DFT-r2SCAN predicts that the (001) face of tetragonal AsSc2 [P4/nmm] (22.3 Å film) has a surface formation energy of 1.13 J m⁻².

MS-B86bl gives a S substitutional on N (SN) in trigonal In3La9N2 [P-3m1] (1 in 4) (remark: doubtful: it includes the strain energy of another functional's geometry) a ΔE_sub of -0.33 eV.

WC predicts that a (10-10)-oriented film of Bi2PdSn3Sr3 (about 14 Å thick (on the ordered crystal's own axes), with Ba for the outermost Sr) has a vacuum work function of 2.60 eV.

MEAM (force field) gives the (010) face of orthorhombic Pt2Ti [Immm] (9.4 Å film) a surface formation energy of 2.99 J m⁻².

DFT-r2SCAN predicts that trigonal AlHf2Ni4Zn [P-3m1] has a density of states within about 0.4 eV of the Fermi energy of 0.566 states/eV per atom.

OFR2 gives tetragonal Cu5Ta [P4/mmm] a computed energy band gap of 0.00 eV.

DFT-r2SCAN predicts that an Au substitutional on Al (AuAl) in tetragonal Al2MgO4 [I4_1/amd] (1 in 8) has a ΔE_sub of 10.04 eV.

DFT-HSE06 gives neutral interstitial H (H_i) in monoclinic Al5As3GaP3 [Pm] (24-atom cell) a computed largest eigenvalue gap in the neighborhood of the Fermi level of 1.460 eV and a computed HOMO-LUMO gap of 0.000 eV.